First-principles data

Q: What does HSE06 + one-dimensional multiphonon theory give for the gold-germanium pair (AuSi–GeSi) in Si-I (M_tot = 3 μ_B at q = 0, M_tot = 2 μ_B at q = -1, metastable state at q = -1) (remark: the spin is unsure; the pair isn't bound at some charges; from an extrapolated curve; other routes probably dominate; such values missed their lab check badly, and real capture can be far faster)?
A: The direct MPE hole capture cross section at 450 K (initial charge -1) is 1.3e-19 cm², the Cp (300 K, direct multiphonon capture, defect charge q = -1 before capture) is 1.3e-14 cm³/s and the local Arrhenius activation energy of the cross-section for capturing a hole at charge -1, near 300 K is 0.35 eV.